First-principles data

substitutional silicon (Si_Hf) near the interface in an amorphous HfO₂-on-In₃GaZn₂O₈ stack, both layers amorphous, 2.5 Å into the amorphous HfO2 from interface 1, at a site bonded to 8 O, Fermi level at the VBM of amorphous In3GaZn2O8, against Si and hcp Hf by HISS (remark: one site in one model; a hybrid's energy for a metal is a doubtful reference; not checked against measurements) -> formation energy, charge state +2 0.56 eV, formation energy, charge state +1 2.53 eV
monoclinic Ga₂O₃, Al_Ga–Oᵢ pair, charge +1, at a 6-fold site of Ga and a 3-fold site of O, C1 symmetry, atom: the defect's O, with 1 O and 1 Al as neighbours by DFT (r2SCAN) -> largest eigenvalue of the on-site force-constant matrix (all other atoms held fixed) 44.1 eV/Å², self-force constant along the middle principal axis with the rest of the lattice frozen 9.82 eV/Å², on-site IFC (softest axis, other atoms fixed) 4.32 eV/Å²
aqueous HF attack on the Si-H bond of Si(SiH₃)(OH)₂-H, a cluster model of silicon, in the presence of H₃O⁺, 3 additional explicit water molecules, 1 M preassociated etchant, associative pathway by ωB97M-V/C-PCM//B3LYP-D4 (remark: this method missed its lab check; the change with temperature is unreliable) -> log10 of the reaction rate per bond in 1/s from the Eyring equation at 80 °C with the preassociated etchant complex at 1 M 0.3
decomposition of adsorbed Mo(NH₃)P(PF₃) to adsorbed MoP(PF₃) and NH₃ over the Mo/N-terminated (001) surface of β-Mo₂N by rev-vdW-DF2 (remark: this method missed its lab check) -> activation energy (Ea) relative to the adsorbed reactant state 0.71 eV
a-Ga-Zn-O (cation ratio Ga:Zn = 5:1), O atom (bonded to 2 Ga and 1 Zn at 1.85 to 1.92 Å), no defects, quench #4 by LAK on r2SCAN geometries (remark: such values missed their lab check; a learned potential made the glass) -> ¹⁷O quadrupole coupling C_Q (eQV_zz/h) 4.24 MHz
oxidation of the Si–Ge bond in the SiGe cluster model SiH(GeH₃)₂-GeH₃ by H₂SO₅ in aqueous solution, 3 extra explicit H2O, preassociated etchant at 1 mol/L, concerted oxidation by B3LYP-D4/C-PCM (remark: this method missed its lab check; ωB97M-V's barriers for Ge and SiGe are far above those from measured etch rates) -> free-energy increase ΔG at 25 °C between the two states identified by ωB97M-V as setting the barrier 126.9 kJ mol⁻¹
gaseous GaH(OMe)2, name: hydridodimethoxogallium by G0W0@ωB97X-D3(BJ)//ωB97X-D3(BJ) -> ionisation energy of occupied level 1, counted from the highest, degenerate levels grouped 10.3 eV
metal–ferroelectric–metal stack (P4mm PbZr₀.₅Ti₀.₅O₃ (001) film, NiAl (001) electrodes with Ni termination, short-circuited), 16 cation planes thick, ending in (Zr,Ti)O2 below and PbO above, ordered alloy, CsCl-type NiAl strained to fit the film, abrupt single-domain model, polarized toward the top interface by PBEsol on r2SCAN+rVV10 geometries (remark: the same calculation in HSE06 missed its lab check) -> electron barrier height for polarization directed away from the interface 1.16 eV, n-type SBH (polarization into the interface) 0.55 eV, Φp (P pointing away from the interface) 1.24 eV, hole SBH at the interface on the head side of the polarization vector 1.85 eV
interstitial-type O defect near the boundary of a SiO₂ layer on Si₃N₄, 0.5 Å into the amorphous SiO2 from interface 2, bonded to 2 Si at charge +2, bonded to 2 Si at charge -2, Fermi level at the VBM of amorphous Si3N4, against O2 molecules by HISS (remark: one site in one model; includes a wider rearrangement of the stack; not checked against measurements) -> formation energy, charge state +1 -1.48 eV, formation energy, charge state 0 0.21 eV
fluorine-doped silicate glass (SiOF) with 7 at% F (Si₃₆F₈O₆₈ supercell), reaction Si-F + H2S → Si-SH + HF of one molecule with one Si-F bond, for one representative 1.58 Å bond, attacked Si with Si–F 1.58 Å and Si–O 1.61, 1.61 and 1.61 Å, leaving F bonded to 1 Si by transition-state theory on r2SCAN+rVV10 (remark: not checked against measurements; the glass is a bond-switching model; no tunnelling or back reaction) -> lg A at 25 °C (prefactor A in s⁻¹, incl. ZPVE contribution) 14.2, log10(k/s⁻¹) at 400 °C, with the molecule already next to the bond 5.7, log10(r/s⁻¹) for the per-bond rate r at 400 °C and an equilibrium gas pressure of 1 bar -8.6, lg A at 400 °C (prefactor A in s⁻¹, incl. ZPVE contribution) 13.4, log10(k/s⁻¹) at 900 °C, with the molecule already next to the bond 8.7, log10(r/s⁻¹) for the per-bond rate r at 900 °C and an equilibrium gas pressure of 1 bar -2.7
zincblende Si₀.₅Ge₀.₅ in #216, V_Si–Hᵢ pair, ordered alloy, total magnetic moment 1 μB for q = 0 and 2 μB for q = -1 by DFT (r2SCAN) (remark: the spin is unsure; other motions may carry the capture; such barriers missed their lab check, and real ones can be far lower) -> Marcus barrier for hole capture in charge state -1 0.13 eV
clean (0001) surface of β-Si₃N₄, N atom (in C6H17N2Si; bonded to 2 C and Si, and to Si of the surface; N-C 1.49 to 1.50 Å, N-Si 2.14 Å, N-surface Si 1.80 Å) of reacted SiMe2(NMe2)2 (split into C6H17N2Si (on N and Si) and H (on N)), at a coverage of 0.67/nm² by r2SCAN+rVV10 (remark: the surface is metastable, as it has a lower form; other products may be lower) -> height relative to the topmost heavy atom of the surface before adsorption 1.4 Å
gaseous MnCp(CO)2(OH2)⁺, doublet, cation of: aquadicarbonyl(cyclopentadienyl)manganese by ωB97X-D3(BJ) -> Hirshfeld charge of the manganese atom 0.15 e, charge on the Cp moiety from Hirshfeld population analysis 0.31 e, Hirshfeld charge per carbonyl ligand 0.12 e, Hirshfeld fragment charge, H₂O 0.30 e, Hirshfeld Nα − Nβ for the Mn atom 0.97, Hirshfeld spin population ρs(Cp) 0.00
interstitial O in amorphous In-Ga oxide (In:Ga = 2:1), at a site where it rests at charge 0 as a peroxide ion, with O bonded to Ga at 1.92 Å, In at 2.18 Å, and O bonded to In at 2.15 Å, In at 2.26 Å by DFT (r2SCAN) (remark: a learned potential made the glass; not checked against measurements, and a related check on crystals missed; a single hole may be bound too weakly; one site in one model) -> Ec − ε(-/0) 0.38 eV, Ec − ε(2-/-) 0.95 eV, ε(-/0) − Ev 1.07 eV, ε(2-/-) − Ev 0.50 eV
baddeleyite-type HfO₂, Al_Hf–Y_Hf pair, charge -1, spin 1/2, about C1 symmetry, nucleus: O with 1 Al at 1.88 Å, 1 Hf at 2.14 Å and 1 Y at 2.53 Å, with the most spin by PBEsol on HSE06 geometries (remark: this charge is never the stable one) -> ¹⁷O hyperfine coupling (Axx + Ayy + Azz)/3 -37.3 MHz, anisotropic part b of the ¹⁷O hyperfine interaction (A∥ = a_iso + 2b) -71.5 MHz, ¹⁷O quadrupolar coupling constant CQ -7.33 MHz, integrated spin magnetization in the atom's Voronoi volume 0.469 electrons
amorphous Ga-Zn oxide (Ga:Zn = 2:1), Ga atom (neighbours O at 1.80, 1.82, 1.86 and 1.88 Å; nearest metal Zn at 2.72 Å; 4.77 Å from the defect) at an O vacancy holding one H (charge 0; as H on metal; the missing O was bonded to 2 Ga and 2 Zn; nearest metals Ga at 1.8 Å, Ga at 2.0 Å, Zn at 2.1 Å, Zn at 2.7 Å and Zn at 2.8 Å) by HSE06 on r2SCAN geometries (remark: a learned potential made the glass; this form is never the stable one in HSE06) -> integrated s spin density within the atom's PAW sphere 0.003 electrons, spin-up minus spin-down p occupancy of the atom's PAW sphere 0.002 electrons, atomic d spin population ρd within the PAW radius 0.001 electrons